Compound & Space group & Case & Functional & Remark & Result \\
\hline
α-cristobalite SiO2(101) surface with 4.9 single silanols/nm² & - & etch step (*NH)(*O)2SiF + H2O(g) → (*NH)(*O)SiF(OH) + *OH (H2O breaking the Si-O back bond; NH in place of one of the site's O neighbours), cell area 1.63 nm² & r2SCAN+rVV10 & - & dipole change Δμ per cell along the outward surface normal (adsorbed-product state minus starting surface) 0.10 e Å \\
c-Si & - & Si-vacancy-assisted migration of Si-site N, path: the lowest for long-range travel, charge 0 & DD-r2SCAN & the same calculation in r2SCAN missed its lab check & migration volume ΔVm = ∂Em/∂P 13.3 Å3; rate of change of the diffusion barrier with equibiaxial tensile strain in the (001) plane, lowest value over orientations -139 meV/%; strain derivative of the migration barrier for biaxial strain in the (001) plane (tensile positive), maximum over orientations -86 meV/%; min. dE_m/dε over orientations (uniaxial stress ∥ [110], tensile ε > 0) -208 meV/%; maximum strain derivative of the migration barrier over orientations, uniaxial stress along [110] (tensile strain positive) 127 meV/% \\
interstitial H in amorphous Ga-Zn oxide (Ga:Zn = 1:5) & - & mean over samples & HSE06 (relaxed in HSE06) & a learned potential made the glass; not checked against measurements; the RPA puts such levels lower in energy; some of its traps are shallow in r2SCAN, and may ionise in a larger cell & trap depth below EC of the (+1/-1) level, with the energetically preferred site taken for each charge -0.43 eV \\
reaction Al(CH3CH(CH2)CH3)* + H* → Al* + CH3CH(CH3)CH3* on Al-terminated θ-CuAl2(001) & - & - & r2SCAN+rVV10//rev-vdW-DF2 & the same calculation in rev-vdW-DF2 missed its lab check; a lower minimum lies just before the saddle & ΔE‡ from the separately adsorbed reactants 1.43 eV \\
wurtzite OZn & - & substitutional F on the O site next to substitutional N on the O site (F_O–N_O), charge 0, Cs symmetry, atom: the defect's N, with 4 Zn as neighbours & r²SCAN & - & on-site IFC along the stiffest principal axis (rest of the lattice fixed) 21.8 eV/Å²; self-force constant along the middle principal axis with the rest of the lattice frozen 19.2 eV/Å²; minimum principal value of the onsite force-constant tensor Φii (all other atoms clamped) 14.5 eV/Å² \\
the reaction Al(C2H5)2(acac)* → Al(C2H5)2* + acac* on Al/Rh-terminated RhAl(110) & - & acac: acetylacetonate & rev-vdW-DF2 & this method puts whole depositions too far uphill & reaction energy with each species adsorbed separately 0.69 eV \\
rhombohedral LiNbO3 & #161 & LiNbO3 prototype, fully relaxed shear in the (0001)[-1100] slip system & HSE06 on r2SCAN geometries & the same calculation in r2SCAN missed its lab check & ideal shear strength (estimated at the r2SCAN peak strain) 9.49 GPa \\
gaseous Y(OMe)2 & - & name: dimethoxoyttrium & CCSD(T)//ωB97X-D3(BJ) & not checked against measurements & IP_vert 5.58 eV; adiabatic ionization potential 5.50 eV; EA_vert 0.87 eV; electron affinity (adiabatic) 0.94 eV; anion VDE 0.96 eV \\